Calculations on CsSeO<sub>4</sub> (space group P-1, #2) with HSE06 yield a lowest q = 0 optical phonon frequency ν<sub>opt</sub> (minus sign if imaginary) of 34.08 1/cm. With vdW-DF-cx, we obtain for SnAuSb (space group P3m1, #156) (at 3 GPa) an average DOS within approximately ±0.2 eV of the Fermi level of 0.431 states/eV per atom and a ⟨v<sub>F</sub>⟩ of 11.50 10⁵ m/s. With HSE06, we obtain for ordered Al<sub>0.5</sub>In<sub>0.5</sub>N (space group P-4m2, #115) (+2% uniaxial strain along [100]) a theoretical minimum vertical band gap of 2.173 eV. In experiments on Al0.5In0.5N (alloy, wurtzite, P63mc), the optical gap is 2.56 eV (film, sputtered on sapphire, degenerate n-type 10^20-10^21 cm-3, Burstein-Moss shifted). With GGA-PBEsol, we obtain for HfNa<sub>2</sub>O<sub>3</sub> (space group C2/c, #15) a lowest q = 0 optical phonon frequency ν<sub>opt</sub> (minus sign if imaginary) of 94.28 1/cm, an average high-frequency dielectric constant of 2.995 and a directionally averaged long-wavelength refractive index of 1.731. With r²SCAN-L, we obtain for ordered LaSe<sub>0.75</sub>S<sub>0.25</sub> (space group Pm-3m, #221) an average volume per atom of 27.6 Å³ per atom. With EAM (force field), we obtain for CuAuNi<sub>2</sub> (space group P4/mmm, #123) a G<sub>H</sub> of 40.67 GPa, a polycrystalline Young's modulus (Hill) of 110.1 GPa, a C<sub>11</sub> of 150.2 GPa, a C<sub>12</sub> of 108.1 GPa, a C<sub>13</sub> of 112.5 GPa and a C<sub>33</sub> of 158.4 GPa. With LDA, we obtain for TaNb3C2N2 (space group P-6m2) (remark: doubtful: it includes the strain energy of another functional's geometry) an E<sub>form</sub> of -1.20 eV atom⁻¹. With LDA, we obtain for Cd4ZnSeTe4 (space group I-4m2) (-0.75% biaxial strain in the (001) plane) a theoretical minimum vertical band gap of 0.645 eV.